Crystal, Symmetry, Theory, Result
TlKCl₂, P4/mmm, DFT-HSE06, calculated smallest valence-to-conduction band separation at the same k-point 3.42 eV
cesium hexachloroselenate, Fm3̄m, DFT-HSE06, calculated smallest valence-to-conduction band separation at the same k-point 3.50 eV
barium thiocyanate, Pnnm, DFT-PBEsol, total magnetic moment per atom 0.0 μ_B/atom
NbS2ICl, P-1, DFT-r2SCAN, ion-clamped dielectric constant 5.64
Sc₂BaTe₄, Pnma, DFT-HSE06, calculated smallest valence-to-conduction band separation at the same k-point 1.05 eV
ScNaS₂, P6₃/mmc, DFT-r2SCAN, E_f -2.0 eV/atom
ZrVO₇P, C2/m, DFT-r2SCAN, ion-clamped dielectric constant 3.06; wavenumber of the softest optical phonon -50 1/cm; highest zone-centre vibrational frequency including the LO shift 1190 1/cm; greatest of the three principal refractive indices 1.76; max. principal BEC of Zr 7.80 e
Ra2BaI3F3, Cmme, DFT-r2SCAN, average volume per atom 31 Å3/atom